HSE06 hybrid DFT run on NbMoCu2Al4 (C2) (remark: doubtful: it includes the strain energy of another functional's geometry) finished: energy difference ΔE with respect to the P-4m2 ordered configuration = -5.246 meV per atom
r2SCAN meta-GGA run on CuAgBiO3 (Pc) finished: θD from elastic constants = 253.3 K
r2SCAN meta-GGA run on Co3Ni (I4/mmm), +2% uniaxial strain along [110] finished: unit-cell edge length a = 3.549 Å, cell length c = 13.67 Å, crystal density = 9.087 g/cc, average nearest-neighbor distance ⟨dNN⟩ = 2.461 Å, d_min(Ni–first shell) = 2.458 Å, longest Ni bond length in the first coordination shell = 2.529 Å
rev-vdW-DF2 run on Hf3SnS5Te3 (P3m1) finished: enthalpy of formation = -1.1 eV/atom
SevenNet-l3i5 (machine-learned potential) run on Mo2WGa3O12 (C2/m) finished: B0 = 179 GPa
HSE06 hybrid DFT run on Mg6MnAs2 (P-62m), -1.5% uniaxial strain along [0001] finished: net magnetization = 0.5 μ_B/atom
r2SCAN meta-GGA run on LiAs3O8 (C2/m), -3% biaxial strain in the (001) plane finished: unit-cell edge length a = 7.662 Å, length of lattice vector b = 5.127 Å, cell length c = 6.797 Å, crystal density = 4.479 g/cc, average nearest-neighbor distance ⟨dNN⟩ = 1.711 Å, d_min(O–first shell) = 1.620 Å
vdW-DF2 run on Ca3GeO5 (P-43m), -1.5% biaxial strain in the (001) plane, other dimensions held (remark: doubtful) finished: harmonic mean of the directional hole effective masses = 2.103 m_e